Computed values

Within HSE06, an aluminum dopant on a zinc site in As1 Ni1 Zn1 (space group F-43m) (1 in 8) is found to have a density of states within about 0.4 eV of the Fermi level of 0.318 states/eV per atom.
A lithium dopant on an aluminum site in Al1 Cu1 Pt2 (space group P4/mmm) (25% Li) was studied in PBEsol, where its density of states within about 0.4 eV of the Fermi level equals 0.404 states/eV per atom.
Within LDA, Br2 Cl1 Zr1 (space group Cmcm) is found to have a density of states within about 0.4 eV of the Fermi level of 0.740 states/eV per atom.
Within PBEsol, an aluminum dopant on a cobalt site in Co1 Ir2 Pt1 (space group P4mm) (1 in 8) is found to have a density of states within about 0.4 eV of the Fermi level of 1.145 states/eV per atom, a spin polarisation near the Fermi level of -12.68 %, a net spin moment of the cell of 9.688 μB and a largest spin moment on one atom of 1.511 μB.
An osmium dopant on a ruthenium site (site 2 of 2) in Mg3 O6 Ru1 (space group R-3) (1 in 4) was studied in PBEsol, where its density of states within about 0.4 eV of the Fermi level equals 0.303 states/eV per atom, its spin polarisation near the Fermi level equals 59.73 %, its net spin moment of the cell equals 7.999 μB and its largest spin moment on one atom equals 1.452 μB.
Ba1 In9 Ir2 (space group P6/mmm) was studied in r2SCAN+SOC, where its density of states within about 0.4 eV of the Fermi level equals 0.209 states/eV per atom.
Within rMS-RPBEl, Ga3 Mg1 Pt4 Sr2 (space group P-4m2) is found to have a density of states within about 0.4 eV of the Fermi level of 0.442 states/eV per atom.
B1 Co1 N1 Sc1 (space group P4/nmm) was studied in HSE06, where its density of states within about 0.4 eV of the Fermi level equals 0.142 states/eV per atom.
B4 Co1 Fe4 Ni3 (space group Amm2) was studied in HSE06, where its density of states within about 0.4 eV of the Fermi level equals 0.278 states/eV per atom, its spin polarisation near the Fermi level equals -30.99 % and its largest spin moment on one atom equals 2.800 μB.
Within WC, Al1 Mn5 (space group Cmmm) is found to have a density of states within about 0.4 eV of the Fermi level of 1.117 states/eV per atom, a spin polarisation near the Fermi level of 41.71 % and a largest spin moment on one atom of 2.505 μB.
A manganese dopant on a cobalt site in Al1 Co2 Ta1 (space group Fm-3m) (1 in 16) was studied in r2SCAN (remark: doubtful), where its density of states within about 0.4 eV of the Fermi level equals 0.235 states/eV per atom, its spin polarisation near the Fermi level equals 95.22 %, its net spin moment of the cell equals 14 μB and its largest spin moment on one atom equals 1.249 μB.
Within HSE06, a silicon dopant on a gallium site in Ga3 Mg1 (space group Pm-3m) (1 in 24) is found to have a density of states within about 0.4 eV of the Fermi level of 0.352 states/eV per atom.
Within HSE06, a neutral Al interstitial in RuPt2CuAl2 (space group P-4m2) (24-atom cell) is found to have a density of states within about 0.4 eV of the Fermi level of 0.401 states/eV per atom.
Within HSE06, Ti2Ir6B (space group P4/mmm) is found to have a density of states within about 0.4 eV of the Fermi level of 0.273 states/eV per atom.
Within HSE06, Ir4 Ti4 Zr5 (space group I4/m) is found to have a density of states within about 0.4 eV of the Fermi level of 0.607 states/eV per atom.
Within r2SCAN+rVV10, a neutral Ni vacancy in Mo3Ni2N (space group P4132) (24-atom cell) (remark: doubtful: the average over energy may be far from the value at the Fermi level itself, and can even change the other way) is found to have a density of states within about 0.4 eV of the Fermi level of 0.637 states/eV per atom.
Mo2 Se8 V1 W1 (space group Cm) was studied in v2-sregTM, where its density of states within about 0.4 eV of the Fermi level equals 0.364 states/eV per atom.
Within rVV10, Pt1 S3 Te1 Zr1 (space group P3m1) is found to have a density of states within about 0.4 eV of the Fermi level of 0.275 states/eV per atom, a shear modulus (Hill average) of 23.32 GPa, a Young's modulus (Hill average) of 58.63 GPa, an elastic constant C11 of 122.2 GPa, an elastic constant C12 of 33.07 GPa and an elastic constant C13 of 18.33 GPa.
Within TM, Au2 Si2 Y1 (space group I4/mmm) is found to have a density of states within about 0.4 eV of the Fermi level of 0.251 states/eV per atom.
Within PBEsol, Ir6 Mo1 Ta5 (space group Cm) (close pair) is found to have a density of states within about 0.4 eV of the Fermi level of 0.728 states/eV per atom.
Nb2 Pd5 Ru1 (space group Pbam) was studied in OFR2, where its density of states within about 0.4 eV of the Fermi level equals 0.642 states/eV per atom.
Neutral antisite ruthenium on the vanadium sublattice (site 2 of 2) in Ir1 Ru5 V2 (space group Amm2) (32-atom cell) was studied in r2SCAN, where its density of states within about 0.4 eV of the Fermi level equals 1.035 states/eV per atom.
Within HSEsol, Ag1 N1 Ti2 Zr1 (space group P4/mmm) is found to have a density of states within about 0.4 eV of the Fermi level of 0.515 states/eV per atom.
Within HISS, an aluminum dopant on a zinc site (next to 1 Ni, 7 Rh and 6 Zn) in Ni1 Rh2 Zn3 (space group P-3m1) (1 in 18) is found to have a density of states within about 0.4 eV of the Fermi level of 0.233 states/eV per atom.